* velikite (Cu2HgSnS4), silicon replacing sulfur (SiS), dopant: Si, 25%: r2SCAN lattice constant a 5.521 Å, lattice constant c 11.36 Å, mean distance from the doped site to its 4 nearest neighbours 2.421 Å, change in volume per atom 0.959 %
* Eu3Pt2 (R-3): PBEsol lattice constant a 8.813 Å, lattice constant c 17.06 Å